Formula; Case; Theory; Remark; Interlayer sliding barrier per unit area [meV/Å²]; Maximum lateral force per unit area during interlayer sliding [MPa]; 2D elastic tensor component C11 of one layer [N/m]; 2D elastic tensor component C12 of one layer [N/m]
a bilayer of H-WSTe (S-W-Te from the bottom) on H-WSTe (Te-W-S from the bottom) sliding from AbA BcB to AbA CaC stacking; sites lettered from the bottom, anions in capitals; r2SCAN+rVV10; not checked against measurements; 1.782; 465; 125.8; 21.8